{"formula": "K₂CuCoH₆", "case": "(11-20) surface slab, thickness ≈ 11 Å, indices referred to the ordered cell", "xc": "DFT-LDA", "ionization energy [eV]": 3.21}
{"formula": "trigonal Pd₂Cu₇", "sg": "P-31m", "xc": "DFT (PBEsol)", "remark": "without LO-TO splitting", "highest zone-center phonon frequency [cm-1]": 245}